formula & case & theory & remark & ¹⁷O quadrupole coupling constant (C_Q) [MHz] & η_Q \\
\hline
amorphous InGaZnO₄ generated with a cooling rate of 3 K/ps & O atom (bonded to 2 In, 1 Ga and 1 Zn at 1.88 to 2.21 Å), quenched, defect-free, sample ID 8 & r2SCAN meta-GGA & such values missed their lab check; a learned potential made the glass; the sign means little, as η is near 1 & 1.73 & 0.99 \\